Calculated properties

- Pt₅HgP [P4/mmm], r2SCAN-relaxed structure: r2SCAN with spin–orbit coupling + Boltzmann transport with a constant mean free path (remark: the same calculation in r2SCAN missed its lab check) effective carrier density derived from the magnitude of the averaged Hall coefficient at 295 K 1.42 ×10²² cm⁻³, ratio of Hall mobility to mean free path (in nm) at 295 K 2.56 cm² V⁻¹ s⁻¹